Calculated properties

HSE06 gives S on O's site in monoclinic HfO2 in P21/c (on the O site with 3 Hf neighbours at a mean 2.08 Å, net spin 1 μB at charge +5 and 0 μB at charge +4) (remark: it has rearranged away from the named sites; one charge is never the lowest (negative U); the same atoms are lower as another defect; an unsure charge correction; such energies were too low in their lab check) a vertical photoluminescence energy for electron capture at charge +5 of 4.04 eV.

rev-vdW-DF2//r2SCAN+rVV10 predicts that the reaction H2(g) → H* + H* (dissociative adsorption) at the two atoms of one dimer (bare As and bare As) on clean GaAs(001)(2×4)-β2 (the dimer is a top one, 2.55 nm² cell) (remark: not checked against measurements) has an adsorption energy of the reactant before it reacts (negative values mean binding) of -0.06 eV and an energy of the product relative to the separated reactants of 1.03 eV.

ωB97M(2)//PBE0-D3(BJ) gives the gas-phase reaction BiH2(OMe) → BiH3 + HCHO (remark: not checked against measurements) a ΔH_rxn at 298 K of 80.8 kJ/mol.

scalar-relativistic LDA gives the isolated neutral In–Ir diatomic system (lowest electronic state found, classical scattering by the repulsive part of the potential, by centre-of-mass energy) (remark: not checked against measurements) a transport cross section at 100 eV of 5.44 Å², a transport cross section at 300 eV of 3.61 Å², a transport cross section at 1000 eV of 2.10 Å² and a transport cross section at 3000 eV of 1.19 Å².

r2SCAN with semicore states predicts that an O atom (bonded to 2 Ga and 1 Zn at 1.85 to 1.93 Å) in amorphous multicomponent oxide with In, Ga and Zn cations in a mole ratio of 1:1:2 (defect-free, quenched sample 6) (remark: such values missed their lab check; a learned potential made the glass) has an electric quadrupole coupling constant C_Q of the O-17 nucleus of 5.73 MHz.

r2SCAN+rVV10 predicts that single Ag atom on freestanding graphene containing a V6 pore (one missing hexagon) (remark: not checked against measurements; the atom falls into the opening, which then holds it; leaving the opening costs more) has a barrier to cross the sheet from its landing position of 0.00 eV.

ωB97M-V//r2SCAN+rVV10 gives the reaction O-SiMe3* + SiH2Cl2 → O-SiH2Cl* + SiMe3Cl (inhibitor's displacement; following O-H* + SiMe3(NMe2) → O-SiMe3* + HNMe2; the grafted Si is bonded to one O of the surface) on hydroxylated (101) surface of α-cristobalite SiO2, 4.9 OH nm⁻², all single silanols (1.63 nm² cell) (remark: not checked against measurements; other bonds change too) a reaction energy from separated reactants to separated products of 0.03 eV, an E(adsorbed products) − E(separated reactants), before desorption of -0.37 eV and an energy required to desorb the gaseous product of 0.40 eV.

scalar-relativistic MP2 gives the isolated neutral Ni–Te diatomic system (lowest electronic state found, spin-unrestricted) (remark: unlike r2SCAN's) a twice the total spin projection (2S_z) at 0.3 Å of 0.00, a twice the total spin projection (2S_z) at 1.2 Å of 0.00, a twice the total spin projection (2S_z) at 1.5 Å of 0.00 and a twice the total spin projection (2S_z) at 1.6 Å of 0.00.

ωB97M-V/SMD//B3LYP-D4 gives the aq. reaction yielding CH4 + Si(OH)3(OP(O)(OH)2) from Si(OH)3(CH3) + H3PO4 (undissociated molecules at 1 mol/L in pure water, no explicit solvent) (remark: checked against only a few measurements) a Gibbs free energy change for the reaction at 25 °C of -91.8 kJ/mol and a ΔE_rxn (electronic) of -101.2 kJ/mol.

rev-vdW-DF2 predicts that SiBr4 adsorbed on Ru(0001), with a full layer of H in fcc hollows (coverage 0.99 per nm², intact) (remark: not checked against measurements) has an adsorbate binding energy Eb (more negative = stronger binding) of -0.44 eV.

harmonic transition-state theory on optB88-vdW//rev-vdW-DF2 predicts that the reaction Ti(CH3CH(CH3)O)(CH3C(CH3)O)* → Ti(CH3CH(CH3)O)* + CH3C(CH3)O* on Al-terminated Al3Ti(110) (remark: the same calculation in rev-vdW-DF2 missed its lab check on barriers; the program warned about an electronic state; the saddle has no imaginary mode on a rigid slab) has a base-10 logarithm of the forward reaction rate constant in s⁻¹ at 200 °C of -1.5, a base-10 logarithm of the forward reaction rate constant in s⁻¹ at 300 °C of 1.0 and a base-10 logarithm of the forward reaction rate constant in s⁻¹ at 400 °C of 2.7.

HSE06 on r2SCAN geometries predicts that an In atom (bonded to 6 O; 3.83 Å from the defect) at an O vacancy holding one H (charge +1; as H on metal; the missing O was bonded to 2 In and 1 Zn; nearest metals Zn at 1.9 Å, In at 1.9 Å, In at 2.1 Å, Zn at 3.4 Å and Zn at 3.5 Å) in In-Zn-O in the amorphous phase (In:Zn at. ratio 1:1) (remark: such values missed their lab check, which had only other elements; a learned potential made the glass) has a quadrupole coupling constant C_Q of ¹¹⁵In of -156 MHz.